Simulation summary

- lead silicide PbSi11 in No. 156: r2SCAN electronic density of states near the Fermi level (within about 0.4 eV) 0.085 states/eV per atom